Calculated properties

DFT-r2SCAN run on fcc Ir Σ3(112)[11̄0] symmetrical tilt grain boundary with Cl solute, substituted for the most compressed Ir atom, one solute atom per 0.72 nm² of grain boundary (remark: this method missed its lab check) finished: energy of the segregated solute minus that of the solute on a substitutional site in bulk Ir = -0.25 eV
RPBE run on Th at the coincidence interface of Ir(111) with Ti(0001), one solute atom per 1.02 nm², matched at 16:13 surface cells, rotated by 13.9°, Ti strained by 2.7% and 2.7% (remark: not checked against measurements; an idealized interface, with no sites tried inside the Ti; the interface's composition is only metastable; a lower structure may exist) finished: lowest segregation energy, referenced to a substitutional site in bulk Ir (negative values favour segregation) = -0.78 eV
DFT-PBEsol run on Cl segregant at the Ti-terminated Ir(111)/TiN(111) coincidence interface, Γ = 1/1.02 atoms/nm², 16:13 interface supercell, twisted by 13.9°, TiN lattice strained 0.8% and 0.8% (remark: not checked against measurements; an idealized interface, with no sites tried inside the TiN) finished: lowest segregation energy, referenced to a substitutional site in bulk Ir (negative values favour segregation) = -1.62 eV
DFT-r2SCAN run on interfacial P in the Ir(111)/SiO₂(0001) coincidence interface (crystalline SiO₂, α-quartz structure, O-terminated), most stable interstitial site, one solute atom per 0.83 nm², matched at 13:4 surface cells, rotated by 13.9°, SiO₂ strained by -0.4% and -0.4% (remark: not checked against measurements; an idealized interface, with no sites tried inside the SiO2; the partner has distorted) finished: energy of the segregated solute minus that of the solute on a substitutional site in bulk Ir = -3.92 eV
rev-vdW-DF2 run on Cl dopant at the coincidence-site-lattice interface between Ir(111) and two stacked graphene sheets, 0.83 nm² per solute atom, 13:16 coincidence of surface unit cells, 13.9° in-plane rotation, strain in graphene of -0.5% and -0.5% (remark: not checked against measurements; an idealized interface, with no sites tried inside the graphene) finished: lowest segregation energy, referenced to a substitutional site in bulk Ir (negative values favour segregation) = -4.19 eV
DFT-r2SCAN run on Cu at the Ir(111)/β-Si₃N₄(0001) coincidence interface, on the highest-compression Ir site, 1 solute per 1.60 nm², 25:3 surface-cell ratio, 30° in-plane rotation, Si₃N₄ under 3.2% and 3.2% strain (remark: not checked against measurements; an idealized interface, with no sites tried inside the Si3N4) finished: energy of the segregated solute minus that of the solute on a substitutional site in bulk Ir = -0.35 eV
DFT-r2SCAN run on Th at the Ir(111)/bcc Ta(110) coincidence interface, substituting on the most compressed Ir site, one solute atom per 0.77 nm², matched at 6:5 surface cells, rotated by 19.5°, Ta strained by 0.8% and -1.3% (remark: not checked against measurements; an idealized interface, with no sites tried inside the Ta) finished: energy of the segregated solute minus that of the solute on a substitutional site in bulk Ir = -0.55 eV
DFT-r2SCAN run on solute O at the coherent Ir(111)/Ru(0001) heterointerface, interstitial solute at its most stable position, 0.77 nm² of interface per solute, lattices rotated 0° and matched at 1:1 surface cells, imposed ruthenium strains 0.5% and 0.5% (remark: not checked against measurements; an idealized interface, with no sites tried inside the Ru) finished: energy of the segregated solute minus that of the solute on a substitutional site in bulk Ir = -0.48 eV
DFT-r2SCAN run on Al segregant at the Ta-terminated Ir(111)/WC-type TaN(0001) coincidence interface, on the most open Ir position, 1 solute per 1.02 nm², 16:13 surface-cell ratio, 13.9° in-plane rotation, TaN under 2.7% and 2.7% strain (remark: not checked against measurements; an idealized interface, with no sites tried inside the TaN) finished: energy of the segregated solute minus that of the solute on a substitutional site in bulk Ir = 0.61 eV